Simulation summary

CoNiTi₂O₆ (space group R3)
functional: r2SCAN meta-GGA
remark: not the ground state; doubtful: it includes the strain energy of another functional's geometry
mixing energy relative to CoTiO₃ and NiTiO₃ in the R3̄ structure: -0.219 meV/atom